* strontium nickel hydride Sr$_2$NiH$_5$ (space group I4mm, No. 107), (1 0 0) surface plane, d$_{slab}$ = 7.8 Å: r²SCAN density of states within about 0.2 eV of the Fermi energy 0.305 states/eV per atom
* TiZn (space group P4/mmm), (101) surface, 9.0 Å film: r²SCAN density of states within about 0.2 eV of the Fermi energy 1.245 states/eV per atom
* yttrium boride YB$_6$ (space group Pm$\bar{3}$m, No. 221): DFT-LDA density of states within about 0.2 eV of the Fermi energy 0.123 states/eV per atom
* NiSeS (space group R$\bar{3}$m, No. 166): rVV10 density of states within about 0.2 eV of the Fermi energy 0.492 states/eV per atom, isotropic shear modulus μ (Hill approximation) 21.23 GPa, E$_{VRH}$ 57.39 GPa, elastic constant C$_{11}$ 135.8 GPa, elastic constant C$_{12}$ 72.61 GPa, elastic constant C$_{13}$ 45.46 GPa
* barium silver fluoride BaAgF$_6$ (space group C2/m, No. 12): GGA-PBEsol density of states within about 0.2 eV of the Fermi energy 0.441 states/eV per atom, isotropic shear modulus μ (Hill approximation) 16.94 GPa, E$_{VRH}$ 45.41 GPa, Poisson's ratio (Voigt–Reuss–Hill average) 0.340, polycrystalline longitudinal sound velocity 3.720 km/s, polycrystalline transverse sound velocity 1.830 km/s
* RbO2, (100) film, about 10 Å thick, with Ba for the outermost Rb: r²SCAN density of states within about 0.2 eV of the Fermi energy 1.821 states/eV per atom
* RuRh2Pt6 (space group C2/m): GGA-PBEsol density of states within about 0.2 eV of the Fermi energy 1.570 states/eV per atom
* IrNi$_4$Zn$_5$ intermetallic (space group P4/mmm, No. 123), (1 1 0) surface plane, d$_{slab}$ = 8.3 Å: GGA-PBEsol (remark: doubtful) density of states within about 0.2 eV of the Fermi energy 0.563 states/eV per atom